Task: estimate the r2SCAN meta-GGA result for the (102) surface plane of Cu4Te3Se in Pmn21, no. 31.
Answer: surface energy 0.27 J/m2

Task: estimate the r2SCAN+rVV10 result for Al2SbAs in I-42d, no. 122.
Answer: density 4.04 g/cm³, energy above competing phases 18 meV/atom and cohesive energy 3.74 eV/atom

Task: estimate the r2SCAN, without spin-orbit coupling, averaged at 300 K, over all directions result for IGZO in R3m, no. 160.
Answer: mean hole mass 2.32 mₑ

Task: estimate the r2SCAN meta-GGA result for the (201) surface of LaMg4Al2 in P42/mnm.
Answer: work function 3.63 eV

Q: What does r2SCAN meta-GGA give for Zr6GaC4 in Cmcm?
A: The volume is 15.2 Å³/atom.

Q: What does r2SCAN meta-GGA give for Cs12Pb11CrBr24Cl12 in P-1 (remark: the magnetic order is undecided)?
A: The largest atomic moment is 3.48 μB, the magnetisation is 0.02 T and the lead of parallel spins over the best other order is 0.0 meV per magnetic atom.

Task: estimate the r2SCAN meta-GGA result for Ti5Cr in Cmmm, no. 65.
Answer: net magnetic moment 0.00 μB/atom

Q: What does r2SCAN meta-GGA give for CuInAl4S8 in R3m?
A: The shear modulus is 44 GPa and the Young's modulus is 115 GPa.

Q: What does r2SCAN+U give for AlVO3 in R-3, no. 148?
A: The bulk modulus is 239 GPa.

Q: What does r2SCAN+rVV10 give for LiCdAsO4 in Cmcm, no. 63?
A: The density is 5.10 g/cm³, the energy above competing phases is 4 meV/atom and the cohesive energy is 4.20 eV/atom.

Q: What does HSE06 hybrid DFT give for Y2O2Se in P-3m1?
A: The volume is 17.2 Å³/atom.

Q: What does r2SCAN meta-GGA give for the (100) surface plane of CuPt5S8 in F-43m, no. 216?
A: The surface energy is 0.70 J/m2.

Q: What does r2SCAN meta-GGA give for BaCu3Al2 in Cmmm?
A: The net magnetic moment is 0.00 μB/atom.

Task: estimate the r2SCAN meta-GGA result for the (331) surface of CaMgCu4 in F-43m.
Answer: surface energy 1.18 J/m2

Q: What does r2SCAN meta-GGA give for Hf4BN3 in Pm-3m, no. 221?
A: The elongation of the equilibrium shape is 1, the flatness of the equilibrium shape is 1, the share of the equilibrium shape on its main form of face is 100 %, the mean surface energy of the equilibrium shape is 1.676 J/m², the formation energy of a 5 nm particle is -1.477 eV per atom and the sphericity of the equilibrium shape is 0.81.

Q: What does the study of doping limits (r2SCAN+rVV10, against HSE06's band edges) give for ZnAlPS in R3m, no. 160?
A: The n-type doping limit below the conduction-band bottom is 0.76 eV and the p-type doping limit above the valence-band top is 0.71 eV.

Task: estimate the HSE06 hybrid DFT result for Sr2H2Te in I4/mmm, no. 139.
Answer: calculated least direct gap 2.64 eV, density 4.49 g/cm³ and energy above competing phases 6 meV/atom

Task: estimate the r2SCAN+rVV10 result for Pr4Rh3Cu in Pmm2, no. 25.
Answer: volume 23.1 Å³/atom

Task: estimate the r2SCAN meta-GGA result for HfZr3O8 in P1, no. 1.
Answer: electronic permittivity by r2SCAN 4.78

Task: estimate the RPBE result for the (11-21) surface of NbGe2 in P6222.
Answer: adsorption energy of whole N2 in RPBE -0.57 eV

Q: What does HSE06, as a correction to r2SCAN give for the (02-21) surface plane of Ba3La4O9 in R3, no. 146 (remark: a learned potential puts a cut that couldn't be used 0.19 J/m² lower)?
A: The electron affinity by HSE06 is -0.40 eV and the ionisation energy by HSE06 is 4.01 eV.

Task: estimate the r2SCAN meta-GGA result for the (010) surface plane of Tb3Pt2Si3 in Cmcm, no. 63.
Answer: work function 3.20 eV

Task: estimate the DFT (PBEsol) result for Ni at infinite dilution in Sc2Co3Ge5 in Cmc21, no. 36.
Answer: heat of solution of Ni on Co's site -1.00 eV, heat of solution of Ni on Co's site at saturation -0.32 eV and change of volume by one atom of Ni on Co's site 0.4 Å³

Q: What does r2SCANh give for Cu16Al16TeSe16S15 in C2, no. 5?
A: The calculated band gap with spin-orbit coupling is 2.51 eV, the density is 4.27 g/cm³ and the energy above competing phases is 13 meV/atom.

Q: What does r2SCAN meta-GGA give for LiBiSiO4 in Pna21?
A: The formation energy is -2.29 eV/atom.

Q: What does r2SCAN meta-GGA give for the (11-20) surface plane of MgPd6Al8 in R-3, no. 148?
A: The surface energy is 1.45 J/m2.

Q: What does r2SCAN meta-GGA give for Sr4Sn11WO16 in P1?
A: The shear modulus is 19 GPa and the Young's modulus is 48 GPa.

Task: estimate the the study of doping limits (r2SCAN+rVV10, against HSE06's band edges) result for kesterite-type Cu2ZnSiTe4.
Answer: p-type doping limit above the valence-band top -0.11 eV, n-type doping limit below the conduction-band bottom 0.85 eV and lower doping limit -0.11 eV

Q: What does r2SCAN meta-GGA give for ZnSnP4O12 in C2/c, no. 15?
A: The shear modulus is 20 GPa and the Young's modulus is 53 GPa.

Task: estimate the r2SCAN meta-GGA result for the (116) surface plane of Pd5GaAl2 in I4/mmm, no. 139.
Answer: work function 4.71 eV

Q: What does r2SCAN meta-GGA give for Ti4ON in I41md, no. 109?
A: The surface energy of the lowest termination of the easiest face is 2.05 J/m².

Task: estimate the the study of a defect (r2SCAN+rVV10, against HSE06's band edges) result for Ge on As's site in zinc-blende InAs in F-43m.
Answer: defect's formation energy in mid-gap, under the growth that favours it 0.81 eV